La2Al4Sn3Si (Amm2); DFT-PBEsol (remark: doubtful: the cell and its end members may not have kept one structure); excess enthalpy over a mechanical mixture of I4/mmm LaAl2Si2 and I4/mmm LaAl2Sn2 9.435 meV per atom